Computed values

With r2SCAN+U, we obtain for RbCoCrF6 (space group C2/m) a cobalt site moment of 2.63 μB.
Calculations on rhombohedral K2Na2HgSb2 (space group R-3m) with r2SCAN+rVV10 yield a theoretical direct band gap of 1.12 eV and a theoretical band-gap energy (incl. SOC) of 0.95 eV.
Calculations on monoclinic CaAuSi2 (space group P21/m) with r2SCAN meta-GGA yield a real dielectric function ε1(633 nm) of 12 and an absorptive part ε2 of the complex permittivity for 633 nm light of 20.
Calculations on triclinic AgP15 (space group P-1) with r2SCAN+rVV10 yield an elastic constant C11 of 50.1 GPa, an elastic constant C12 of 34.7 GPa, an elastic constant C13 of 10.4 GPa, an elastic constant C22 of 137 GPa, an elastic constant C23 of 18.0 GPa and an elastic constant C33 of 37.2 GPa.
Calculations on tetragonal Ba2MgAg3In4 (space group P-4m2) with r2SCAN meta-GGA yield a density of states at the Fermi level of 0.61 per eV per atom.
With r2SCAN meta-GGA, we obtain for Y3RhIr2Zn2In (space group Amm2) a density of states at the Fermi level of 0.59 per eV per atom.
Calculations on orthorhombic LiNd2HO3 (space group Immm) with r2SCAN meta-GGA yield an avg. Bader charge (Li) of 0.87 e, an avg. Bader charge (Nd) of 2.10 e, an avg. Bader charge (O) of -1.46 e and an avg. Bader charge (H) of -0.69 e.
With r2SCAN meta-GGA, we obtain for tetragonal Ba2MgRh4Sn3 (space group P-4m2) a reflectance at a wavelength of 450 nm of 51 %, a reflectance at a wavelength of 550 nm of 54 %, a reflectance at a wavelength of 633 nm of 51 % and a reflectance at a wavelength of 650 nm of 52 %.